Simulation summary

| crystal | symmetry | case | theory | remark | result |
|---|---|---|---|---|---|
| amorphous Ga-Zn mixed oxide with a molar Ga-to-Zn ratio of 1:5 | - | O atom (bonded to 4 Zn; 3.85 Å from the defect) at interstitial H (charge -1; as H on metal; nearest metals Zn at 1.6 Å, Zn at 1.7 Å, Zn at 2.7 Å, Zn at 2.9 Å and Zn at 3.0 Å) | LAK on r2SCAN geometries | such values missed their lab check; a learned potential made the glass; usually not the lowest form at this charge; includes a lasting rearrangement of the glass | oxygen-17 quadrupolar coupling C_Q -2.73 MHz |
| amorphous Ga-Zn oxide (Ga:Zn = 1:1) | - | O atom (bonded to 2 Ga and 1 Zn at 1.84 to 1.99 Å) (the higher in coupling of 2 such), defect-free, quenched sample 6 | HSE06 on r2SCAN geometries | such values missed their lab check; a learned potential made the glass | oxygen-17 quadrupolar coupling C_Q 5.41 MHz |
| (2×2)-O/Ru(0001), 0.25 ML in hcp hollow sites | - | band of the antisymmetric deformation of CH3 bonded to Pt (mixed with the bend of CH bonded to two C and Pt; 6 modes per cell) at the reacting site after the step Pt(MeCp)Me3 → C9H15Pt* + H* (Pt(MeCp)Me3 dissociates at a C-H bond of the ring's methyl), 1.0 nm² cell | DFT (PBEsol) | not checked against measurements; the product may have lower forms | infrared band strength per cell for out-of-plane polarisation 5.0 km/mol |
| P-stacked heterobilayer of GaSe-structured InS over SnSe2 with the AbC AbbA stacking sequence | - | sites lettered from the bottom, anions in capitals, strained to a common lattice | HSE06 on r2SCAN+rVV10 geometries | not checked against measurements | vacuum-aligned VBM (top-side vacuum, at fractional distance 0.25 from Γ to M) -6.593 eV; fraction of the VBM state localized on layer 1 from the bottom 100 %; fraction of the VBM state localized on layer 2 from the bottom 0.00 %; vacuum-aligned CBM at M (top-side vacuum reference) -5.098 eV; CBM weight on layer 1 from the bottom 97 %; CBM weight on layer 2 from the bottom 3 % |
| HfF4(100) | - | top Hf atom (originally bonded to 6 F) carrying 2 dmae (the surface has 2 F fewer; dmae = 2-dimethylaminoethoxide), 1.52 nm² cell | r2SCAN+rVV10 | a state may be metastable | Bader net atomic charge (NAC) of Hf 2.79 e; total Bader charge on the ligands -1.03 e; outward shift of the Hf atom 0.14 Å; minimum bond length of the Hf atom to the surface 2.08 Å; residual coordination number of the Hf atom to the surface 4 |
| bare MgO(100) | - | surface O atom (bonded to 4 Mg, and to Zr of the adsorbate; 0.4 Å above the adsorbate-free surface's top heavy atom) beside intact adsorbed Zr(NMe2)4, coverage 0.71 per nm² | PBEsol ΔSCF on r2SCAN+rVV10 geometries | its lab check passed, but had no case like this | EB(O 1s) (adsorbate-free surface E_vac = 0, calibrated to one experimental line) 534.12 eV; ΔEB(O 1s) relative to the substrate line 0.08 eV |
| clean Si0.5Ge0.5(100)-p(2×2) with buckled dimers | - | Si atom (in ClH2Si; bonded to 2 H and Cl, and to Ge of the surface) of reacted SiH2Cl2 (split into ClH2Si (on Ge) and Cl (on Si)), coverage 0.82 per nm² | HSE06 ΔSCF on r2SCAN+rVV10 geometries | not checked against measurements; one random arrangement of the alloy; other products may be lower | Si 2p3/2 core-level shift (CLS) referenced to Si with 2 H and 2 Cl neighbors in the free SiH2Cl2 molecule -2.92 eV |
| 2H-aluminium nitride | - | defect pair of a B substitutional on Al and a B substitutional on Al (BAl–BAl), charge +1, C1 symmetry, local vibrational mode: the highest of 2 | PBEsol at r2SCAN's lattice | - | harmonic vibrational wavenumber 980 cm^-1 |
| an O vacancy near the interface of monoclinic HfO2(001) on amorphous SiO2 | - | 0.8 Å into the monoclinic HfO2 from interface 2, total charge 0, reaction: among the atoms of the O vacancy + H2, a step that forms Hf-H | r2SCAN meta-GGA | one path at one site in one model; the start was held apart, and is no minimum; not checked against measurements | initial-state energy relative to the isolated neutral site and gas-phase H2 -0.43 eV |
| rutile germanium oxide | P4_2/mnm | defect pair of a vacancy on the Ge sublattice and a Si substitutional on Ge (VGe–SiGe), charge -3, spin 1/2, about C1 symmetry, nucleus: Ge with 6 O at 1.88 to 1.93 Å, 3.16 Å from the atom with the most spin | HSE06 hybrid DFT | - | ⁷³Ge quadrupolar coupling constant 17.3 MHz; electric field gradient asymmetry parameter 0.30; N↑ − N↓ in the atom's Voronoi cell -0.001 electrons; l = 0 projected spin population in the atom's PAW sphere -0.001 electrons; p-orbital spin population in the atom's PAW sphere -0.001 electrons |
| hafnium zirconate (HfZrO4) | Pc | defect pair of a Si substitutional on Hf and a N substitutional on O (SiHf–NO), polar orthorhombic phase, Hf and Zr in alternate (001) planes, charge +3, on the O site with 2 Hf at 2.04 to 2.13 Å and 1 Zr at 2.17 Å, atom: Si with 4 O at 1.69 to 1.80 Å and 1 N at 1.81 Å, part of the defect | PBEsol ΔSCF on r2SCAN geometries | such values missed their lab check; the frozen core may make Si's shifts 10 to 20% too large | Si 2p core-level binding energy shift relative to substitutional Si on the Hf site in charge state 0 0.22 eV |
| aqueous-phase oxidation of Cd(OH)(H2O)2-SeH (a model cluster for CdSe) with H2O2 at the Cd-Se bond | - | 3 further explicit waters, etchant at 1 mol/L, multistep oxidation | LC-ωPBE-D3(BJ)/SMD//B3LYP-D4 | this method missed its lab check; the change with temperature is unreliable; the metal has fewer neighbors than in many solids, so may react far more easily than its film; the metal may hold too few waters; ωB97M-V's barriers on metals are below measured ones | log10 of the Eyring rate constant per bond (s⁻¹) at 80 °C and 1 M etchant -9.2 |
| solid Cr(C10H12O2)(CO)3 (C10H12O2 has SMILES CC1(c2ccccc2)OCCO1) | - | molecular crystal, space group P-1, 2 formula units per primitive cell | PBE0-D4//rev-vdW-DF2 | the same calculation in rev-vdW-DF2 missed its lab check on differences between like compounds; melting and decomposition are ignored; this method overstates metal-organics' vapor pressures, on average over tenfold | common logarithm of the equilibrium vapor pressure in Pa at 25 °C -1.2; common logarithm of the equilibrium vapor pressure in Pa at 75 °C 1.4; common logarithm of the equilibrium vapor pressure in Pa at 125 °C 3.4; common logarithm of the equilibrium vapor pressure in Pa at 175 °C 4.9; equilibrium sublimation temperature at p = 1 Torr 365 K |
| silanol-terminated SiO2 (α-cristobalite, (101) face) with 4.9 single ≡Si–OH sites per nm² | - | N atom (in a molecule with no bond to the surface; bonded to 2 C and Zr; accepting an H bond from O; one of 3 alike) of intact adsorbed ZrCp(NMe2)3, coverage 0.61 per nm² | PBEsol ΔSCF on r2SCAN+rVV10 geometries | not checked against measurements; at best metastable, as a reacted form is lower | N 1s core-level binding-energy shift relative to N bonded to 2 C and Zr in gaseous ZrCp(NMe2)3, averaged over 3 such atoms 0.73 eV |
| gas-phase oxidative addition MoHCp(CO)2 + CH3CH2I → MoH(C2H5)CpI(CO)2 | - | - | PW6B95-D3(BJ)//ωB97X-D3(BJ) | the same calculation in ωB97M-V missed its lab check on activation energies; backside and radical paths weren't searched | activation enthalpy at 298 K relative to the separated reactants on the singlet surface 15.0 kJ mol⁻¹ |
| amorphous In-Ga-Zn-O (In:Ga:Zn = 3:1:1) | - | O atom (bonded to 3 In and 1 Ga; 2.66 Å from the defect) at an O vacancy with one H 2.8 Å away (charge -1; as H on metal; the missing O was bonded to 3 In; the metals nearest to the vacant site are In at 1.6 Å, In at 1.8 Å, In at 2.3 Å, In at 3.2 Å and Ga at 3.6 Å) | HSE06 on r2SCAN geometries | such values missed their lab check; a learned potential made the glass; it may ionize in a larger cell; metals trap two of the electrons, and in HSE06 such forms are almost never as stable as charge +1 | oxygen-17 quadrupolar coupling C_Q 2.65 MHz |